{"formula": "GaAs", "sg": "F-43m, no. 216", "case": "interstitial O at the full screw dislocation core, Burgers vector 1/2⟨110⟩, line along ⟨110⟩, core structure: glide set, reconstructed with a double period, one defect per 16.0 Å of line", "xc": "r2SCAN", "distance from O to its nearest atom (at the core, charge 0) [Å]": 1.82, "Löwdin charge of O (at the core, charge 0) [e]": -0.75, "distance of its best site from the core's centre (charge 0) [Å]": 0.5, "excess Voronoi volume of its best site in the clean core (charge 0) [%]": 3.7}